First-principles data

SiF$_4$ on clean Co(0001) (undissociated, 1.19 molecules/nm²) was studied in r2SCAN+rVV10, where its shortest nonbonded F···Co distance between adsorbate F and surface Co equals 3.06 Å and its largest-magnitude change in Si-F bond length on adsorption (signed) equals 0.004 Å.